Simulation summary

1. Rh<sub>5</sub>Al<sub>3</sub> intermetallic (Cmmm), +1% biaxial strain in the (010) plane: HSE12 mean atomic volume 13.4 Å^3/atom
2. VFeRhPt intermetallic (Pmmm), at 6 GPa: MACE-MPA-0 (machine-learned potential) mean atomic volume 13.3 Å^3/atom
3. KAuS2 (Cmcm): PBEsol mean atomic volume 30.9 Å^3/atom
4. cesium uranium oxide (Cs<sub>2</sub>U<sub>2</sub>O<sub>7</sub>) (C2/m), +2.25% biaxial strain in the (001) plane: LDA mean atomic volume 19.0 Å^3/atom
5. Ge<sub>6</sub>O<sub>8</sub>Si (F-43m): PBEsol formation energy -1.52 eV atom⁻¹
6. CrMnRh<sub>4</sub>Al<sub>2</sub> intermetallic (P4/mmm): SevenNet-l3i5 (machine-learned potential) mean atomic volume 13.8 Å^3/atom
7. FeTe3 (P21/m), on the lattice of TiTe3: HSE06 theoretical band-gap energy 0.00 eV
8. gadolinium cobalt germanide (GdCo<sub>2</sub>Ge<sub>2</sub>) (I4/mmm), on the lattice of NpCo2Ge2: PBEsol+U magnetization M 1.44 μ_B/atom
9. manganese nickel germanide (MnNiGe) (P6<sub>3</sub>/mmc), spins up-down-up-down: r²SCAN (remark: doubtful) energy relative to the solution from a ferromagnetic initial guess 100.4 meV per Mn atom
10. SrTaNO2 (P4mm): HISS+SOC second-order elastic constant C<sub>13</sub> 109.6 GPa, second-order elastic constant C<sub>33</sub> 135.2 GPa, second-order elastic constant C<sub>44</sub> 106.0 GPa, ν (Hill average) 0.243, aggregate compressional wave velocity V<sub>P</sub> 5.959 km s⁻¹, speed of sound (shear waves, polycrystal) 3.472 km s⁻¹
11. Ba<sub>3</sub>SSe<sub>2</sub> (P-3m1), +2% biaxial strain in the (11-20) plane, other dimensions held: LDA theoretical band-gap energy 1.72 eV
12. Al<sub>7</sub>InN<sub>2</sub>P<sub>6</sub> (Pmm2), -2.4% uniaxial strain along [010]: GFN1-xTB (tight binding) mean atomic volume 19.8 Å^3/atom
13. CaRuCoO6 (P-31m): PBEsol formation energy -1.40 eV atom⁻¹
14. ReSTe (F-43m), +1% biaxial strain in the (111) plane: PBEsol strain energy per atom 2.003 meV atom⁻¹, average in-plane stress (tensile positive) 1.482 GPa
15. cesium rubidium lanthanum oxide (CsRbLa<sub>2</sub>O<sub>4</sub>) (P-6m2): SevenNet-l3i5 (machine-learned potential) second-order elastic constant C<sub>44</sub> 13.70 GPa, ν (Hill average) 0.312, aggregate compressional wave velocity V<sub>P</sub> 4.216 km s⁻¹, speed of sound (shear waves, polycrystal) 2.204 km s⁻¹, θ<sub>D</sub> from the mean sound velocity 266.7 K
16. C<sub>10</sub>H<sub>4</sub>Cl<sub>2</sub>N<sub>4</sub>Se<sub>4</sub> (P2<sub>1</sub>/c): rVV10 mean atomic volume 14.5 Å^3/atom